Calculated properties

SevenNet-0 (machine-learned potential) gives Li3LaPBi in #156 (remark: without LO-TO splitting) a highest phonon wavenumber at q = 0 (without LO–TO splitting) of 352 cm-1.
LDA predicts that TlInAsCl in Fmmm has a lowest optical phonon frequency at Γ (imaginary shown as negative) of 29.87 cm-1.
LDA predicts that a two-dimensional crystal of ScSbSTe2 (remark: doubtful) has an ionisation energy of 5.7 eV.
MACE-MPA-0 (machine-learned potential) predicts that Al9ZnMnMo in #187 has a heat of formation of 0.0 eV/atom.